Calculations on Li$_{2}$TaMoCo$_{4}$ (space group P4/mmm) with DFT-PBEsol yield a net moment of 0.00 μB per atom.
With r²SCAN+rVV10, we obtain for Nb2MoTe4 (space group P-1) a net moment of 0.00 μB per atom.